ordered MgI1.5Br0.5 (space group No. 12) | r2SCAN+rVV10 | nearest-neighbour Mg–Br distance: 2.70 Å | nearest-neighbour Mg–I distance: 2.87 Å